{"compound": "interstitial-type O defect near the boundary of non-crystalline HfO2 on non-crystalline InGaZn4O7", "system": "1.6 Å into the amorphous HfO2 from interface 2, bonded to 1 O at charge +2, bonded to 1 Hf + 1 In + 2 Zn at charge -2", "method": "HISS", "remark": "one site in one model; a metastable level in HSE06; the defect moves or rebonds away from this site; its depth differs with its charge; the same calculation in HSE06 missed its lab check", "(+1/-2) charge transition level above the a-InGaZn4O7 VBM [eV]": 2.39, "(0/-1) charge transition level above the a-InGaZn4O7 VBM [eV]": 2.36}